Computed values

At the TM level, MnCu2Al Heusler alloy [Fm-3m] shows a magnetization M of 0.9 μ_B/atom. In experiments on it, the saturation moment per atom is 1 μB (extrapolated to 0 K).

According to DFT-r2SCAN, monoclinic In2GaSb3 [C2/m] has a cell volume per atom of 27 Å3/atom.

At the vdW-DF3-opt1 level, hexagonal HfZr2TiN4 [P-6m2] shows an electronic density of states near the Fermi level (within about 0.4 eV) of 0.297 states/eV per atom.

At the HISS level, a (100)-oriented surface of tetragonal SmSF [P4/nmm] (3.9 Å film) shows a VBM depth below vacuum of 7.4 eV.

At the DFT-PBEsol level, Lu substituting for Y (6-fold site) in Y3CuO6 [P-1] (1 in 9) shows an a-axis length of 3.541 Å, a b-axis lattice constant of 5.356 Å, a c of 6.798 Å, a mean distance between the dopant and its 6 nearest neighbours of 2.221 Å and a per-atom volume change ΔV/V0 of -0.373 %.

According to DFT-PBEsol, cubic La3Cu4Al4 [I-43m] has an E_form of -0.3 eV/atom.

At the MACE-MPA-0 (machine-learned potential) level, a neutral vacant tantalum site (VTa) in orthorhombic TiTaB3 [Cmcm] (50-atom cell, from the pure elements) shows a formation enthalpy of 4.1 eV.

According to PET-MAD-S 1.6 (machine-learned potential), trigonal Pd2CuIn [P3m1] has a C44 of 52.97 GPa, a polycrystalline Poisson's ratio ν (Hill average) of 0.368, a polycrystalline longitudinal sound velocity of 4.095 km s⁻¹, a transverse sound velocity vt of the polycrystalline aggregate of 1.871 km s⁻¹ and a Debye temperature from elastic constants of 249.4 K.

According to DFT-HSE06, a freestanding sheet of monoclinic InTaOBr4 [C2] (1 layer) has a theoretical direct gap Eg,dir of 2.135 eV and a hole effective mass (harmonic mean over directions) of 0.476 m_0.

At the DFT-HSE06 level, a (11-20)-oriented surface of rhombohedral TiV2C2 [R-3m] (10.3 Å film) shows a vacuum work function of 3.3 eV.

At the DFT-r2SCAN level, tetragonal LaRhP [I41md] shows an E_form of -1.4 eV/atom.

According to r2SCAN+rVV10, Te substituting for Bi in Rb2KAu3Bi2 [R-3m] (1 in 8) (remark: doubtful) has a cell spin magnetic moment of 0.000 μB and a maximum atom-resolved spin moment of 0.000 μB.

According to PBEsol+DMFT, a (100)-oriented surface of monoclinic Mn3Zn2Ga2 [C2/m] (4.5 Å film) has a highest long-lived on-site d-electron moment in the paramagnetic (PM) phase of 3.068 μB and a maximum instantaneous local moment of a d shell of 3.312 μB.

At the BEEF-vdW level, a (010)-oriented surface of monoclinic Pd6ZnIn5 [C2/m] (13.7 Å film) (remark: doubtful: the k-mesh, or the interpolation on it, may be too coarse) shows an electronic density of states near the Fermi level (within about 0.2 eV) of 0.405 states/eV per atom.

According to DFT-r2SCAN, a (11-20)-oriented surface of rhombohedral CaZrO3 [R3c] (11.3 Å film) has a specific surface energy of 1.4 J/m2.

At the DFT-r2SCAN level, tetragonal TaV3Cr2Co2 [I4mm] (remark: doubtful) shows a spin polarisation in the vicinity of the Fermi level of 68.00 %, a maximum atom-resolved spin moment of 1.312 μB and an energy of mixing ΔE_mix (reference states: Ta2CrCo and V2CrCo, both in space group P4/mmm) of 0.306 meV/atom.

At the DFT-PBEsol level, a (001)-oriented surface of orthorhombic Zr2AuC [Cmcm] (4.7 Å film) shows an electronic density of states near the Fermi level (within about 0.2 eV) of 0.728 states/eV per atom.

According to DFT-HSE06, a neutral silver-on-titanium antisite (AgTi) in tetragonal MgAg2TiSe4 [I-4] (32-atom cell, from the pure elements) (remark: doubtful: it includes the strain energy of another functional's geometry) has a formation enthalpy of 5.9 eV.

At the HISS level, a nitrogen atom occupying an oxygen lattice site (NO) (site 4 of 5) in triclinic Y4HfZrO10 [P-1] (1 in 20) shows a theoretical energy separation between the highest filled and lowest empty states of 3.697 eV, a cell spin magnetic moment of 1 μB and a maximum atom-resolved spin moment of 0.731 μB.

At the BEEF-vdW level, a (10-10)-oriented surface of hexagonal Pd3Au3Ga2 [P-62m] (18.3 Å film) shows an electronic density of states near the Fermi level (within about 0.2 eV) of 0.402 states/eV per atom.

At the BEEF-vdW level, a sulfur atom occupying a carbon lattice site (SC) in rhombohedral UB2C [R-3m] (1 in 6) (remark: doubtful: it includes the strain energy of another functional's geometry) shows a ΔE_sub of 1.5 eV.

At the DFT-PBEsol level, a (110)-oriented surface of tetragonal Zr5Fe4Co [P4/mmm] (8.9 Å film) shows a mean NN distance of 2.599 Å, a distance between the top and bottom atomic planes of the slab of 6.750 Å and a minimum atomic pair distance r_min of 2.506 Å.

According to r2SCAN+D3(BJ)-ATM, a (100)-oriented surface of orthorhombic BaNb2O6 [Pbam] (6.1 Å film) has an E_vac − E_CBM of 3.1 eV.

At the HISS+SOC level, a (110) thin film of YPdNiIn (about 9 Å thick, with Pb for the outermost In) shows a vacuum work function of 3.3 eV.